Formula  Case  Theory  Remark  Specific surface energy (mean of both faces, relative to the crystal and free H2O at 0 K) [J/m2]  Energy measured from the monoclinic (P21/c) bulk and a reservoir of free H2O at 0 K [meV per cation]  Energy of the parent bulk crystal relative to the bulk monoclinic (P21/c) phase [meV per cation]  Reaction energy relative to the bare film per pair of charges added to the surfaces, with uptake of H2O (negative if favorable) [eV]
free-standing Hf0.5Zr0.5O2 slab (parent phase: polar orthorhombic Pca21, orientation: (111), cation layers: 10)  adsorbed OH⁻/H⁺ pairs at 1 per 45 Å² (anion on the positive face, cation on the negative), alternately stacked Hf and Zr planes, polar direction parallel to c  LDA on r2SCAN+rVV10 geometries  not checked against measurements  1.1  204.5  43.3  -3.432